- W(110) (clean surface), surface W atom (bonded to H and 10 W; level with the adsorbate-free surface's top heavy atom; one of 2 alike) beside intact adsorbed Sn(NMe2)4, at a coverage of 0.88/nm²: PBEsol ΔSCF on r²SCAN+rVV10 geometries (remark: its lab check passed, but had no case like this; at best metastable, as a reacted form is lower) EB(W 4f7/2) (EF = 0, calibrated to one experimental line) 31.18 eV, ΔEB(W 4f7/2) relative to the substrate line -0.21 eV